Simulation summary

| Compound | Symmetry | experiment | Functional | ρ [g/cc] | Energy above the lowest-energy combination of other phases [meV/atom] | Cohesive energy per atom [eV/atom] | Total density of states (TDOS) at EF [per eV per atom] |
|---|---|---|---|---|---|---|---|
| orthorhombic platinum silicide | - | density = 12.4 g/cm³ (300 K) | DFT (r2SCAN) | 12.29 | -32 | 5.85 | 0.23 |
| HfIrSn | P-62m | - | DFT (r2SCAN) | 14.28 | 43 | 6.33 | 0.17 |